DFT results

compound  theory  remark  result
P3₁21 Te(10-10) covered by R3m InSe(0001)  r2SCAN+rVV10 with HSE06 band edges  -  ΔEv (InSe relative to Te) -0.96 eV; ΔEc (InSe relative to Te) -0.25 eV
P4/nmm SrTiN2(001) on C2/m In2Si2O7(110)  r2SCAN+rVV10 with HSE06 band edges  -  ΔEv (SrTiN₂ relative to In₂Si₂O₇) 2.80 eV; ΔEc (SrTiN₂ relative to In₂Si₂O₇) -0.06 eV
Pm-3m SrZrO₃(100) covered by Amm2 KNbO₃(100)  r2SCAN+rVV10 with HSE06 band edges  -  ΔEv (KNbO₃ relative to SrZrO₃) -1.31 eV; ΔEc (KNbO₃ relative to SrZrO₃) -2.87 eV
P6₃mc CdSe(10-10) covered by P2₁/m V₂O₅(001)  r2SCAN+rVV10 with HSE06 band edges  -  ΔEv (V₂O₅ relative to CdSe) -2.31 eV; ΔEc (V₂O₅ relative to CdSe) -0.93 eV
Fm-3m K₂Pt(111) covered by P-1 CaGe₂O₅(010)  r2SCAN+rVV10 with HSE06 band edges  -  ΔEv (CaGe₂O₅ relative to K₂Pt) -3.81 eV; ΔEc (CaGe₂O₅ relative to K₂Pt) -0.97 eV
I-42d AgInTe₂(110) covered by F-43m InSb(110)  HSE06  not checked against measurements  ΔEv (InSb relative to AgInTe₂) 0.44 eV; ΔEc (InSb relative to AgInTe₂) -0.27 eV
P4/nmm NdOBr(001) covered by C222₁ BaNb₂O₆(001)  r2SCAN+rVV10 with HSE06 band edges  4f levels left out  ΔEv (BaNb₂O₆ relative to NdOBr) 0.65 eV; ΔEc (BaNb₂O₆ relative to NdOBr) -0.50 eV
P63/mmc BN(0001) on P42/nmc HfO2(001)  r2SCAN+rVV10 with HSE06 band edges  -  ΔEv (BN relative to HfO₂) 2.50 eV; ΔEc (BN relative to HfO₂) 1.71 eV
R-3m MgCN₂(01-12) covered by P-3m1 La₂O₃(0001)  r2SCAN+rVV10 with HSE06 band edges  -  ΔEv (La₂O₃ relative to MgCN₂) -0.90 eV; ΔEc (La₂O₃ relative to MgCN₂) -0.65 eV
R-3 MnTiO3(10-14) on I4/mmm Ba2HfS4(001)  r2SCAN+rVV10 with HSE06 band edges  -  ΔEv (MnTiO₃ relative to Ba₂HfS₄) -0.54 eV; ΔEc (MnTiO₃ relative to Ba₂HfS₄) 1.19 eV
P31c Si₃N₄(10-10) covered by P4₁2₁2 MgAs₄(100)  r2SCAN+rVV10 with HSE06 band edges  -  ΔEv (MgAs₄ relative to Si₃N₄) 0.62 eV; ΔEc (MgAs₄ relative to Si₃N₄) -4.12 eV
P-4m2 Ga2AsP(100) [zincblende (110)] on P-4m2 AlInP2(112) [zincblende (110)], fit 3  HSE06  not checked against measurements  ΔEv (Ga₂AsP relative to AlInP₂) 0.43 eV; ΔEc (Ga₂AsP relative to AlInP₂) 0.01 eV
I-42d SiO₂(001) covered by I-42m Ag₂BaGeS₄(001)  r2SCAN+rVV10 with HSE06 band edges  -  ΔEv (Ag₂BaGeS₄ relative to SiO₂) 3.88 eV; ΔEc (Ag₂BaGeS₄ relative to SiO₂) -2.32 eV
P-42m AgIn5Se8(001) on P4/nmm PrOBr(001)  r2SCAN+rVV10 with HSE06 band edges  4f levels left out  ΔEv (AgIn₅Se₈ relative to PrOBr) 1.53 eV; ΔEc (AgIn₅Se₈ relative to PrOBr) -2.67 eV
Pnma Sb₂Se₃(100) covered by Cmc2₁ BaMgF₄(010)  r2SCAN+rVV10 with HSE06 band edges  -  ΔEv (BaMgF₄ relative to Sb₂Se₃) -4.83 eV; ΔEc (BaMgF₄ relative to Sb₂Se₃) 3.29 eV
I4/mmm Ba₂HfS₄(110) covered by P4₂/mnm GeO₂(110)  r2SCAN+rVV10 with HSE06 band edges  -  ΔEv (GeO₂ relative to Ba₂HfS₄) -2.71 eV; ΔEc (GeO₂ relative to Ba₂HfS₄) -0.58 eV